DFT results

HSE06+D3 run on BSe (Fmm2) finished: calculated band gap Eg = 2.86 eV
HSE run on Ga₂AlAs₃ (Cmc2₁), under uniaxial strain of -1% in the [100] direction finished: V/N = 22.7 Å3/atom
PET-MAD-S 1.6 (machine-learned potential) run on In₃GaBSb₅ (R3m), ε = -3% along [0001], all other strain components zero finished: ΔE vs. the undeformed cell = 8.965 meV atom⁻¹, σ_uniaxial (tensile > 0) = -3.233 GPa
PET-OMat-S (machine-learned potential) run on RuCuCo (P3m1) (remark: without LO-TO splitting) finished: highest Γ-point phonon frequency = 272 cm-1
GGA-PBEsol run on SiP2O7 (P63/m), +2% biaxial strain in the (0001) plane finished: εzz (z normal to the (0001) plane) = -0.540 %
BEEF-vdW run on V5Ge3 (P63/mcm), +3% biaxial strain in the (0001) plane finished: electronic density of states near the Fermi level (within about 0.4 eV) = 0.975 states/eV per atom, spin polarization P close to the Fermi level = 10.42 %, maximum local spin moment = 0.755 μ_B
optPBE-vdW run on CoIr₂Al₄ (C2/m) finished: electronic density of states near the Fermi level (within about 0.2 eV) = 0.618 states/eV per atom
PBEsol+SOC run on Zn4MnSe4Te (I-4) finished: magnetization M = 0.50 μB/atom
HSE run on HfAu4 (I4/m) finished: electronic density of states near the Fermi level (within about 0.2 eV) = 0.175 states/eV per atom
r²SCAN run on LaAlSe₂ (Cm) finished: V/N = 25.2 Å3/atom
TASK run on AgCd₂GaS₄ (Pmn2₁), (001)-plane biaxial strain: -1.5% finished: calculated band gap Eg = 2.49 eV; vs experiment: unstrained AgCd2GaS4 (orthorhombic, Pmn21): optical gap = 2.15 eV (300 K)
r²SCAN run on LaPt₄Ag (F4̄3m) finished: V/N = 18.6 Å3/atom
GGA-PBEsol run on CaSnS₃ (Cmcm), constrained to the SrSnS₃ lattice finished: Debye temperature from elastic wave velocities = 307.9 K
GGA-PBEsol run on ordered Zr₀.₈Ti₀.₂O (C2/m) finished: formation energy from the elements = -2.62 eV atom⁻¹
PET-MAD-S 1.6 (machine-learned potential) run on Cu₂SiTe₃ (Cm), ordered Cm structure finished: shear sound speed (polycrystalline) = 1.859 km/s, Debye temperature from elastic wave velocities = 209.2 K
GGA-PBEsol run on Ta₅Rh (Cmmm), under uniaxial strain of +1% in the [100] direction finished: V/N = 16.9 Å3/atom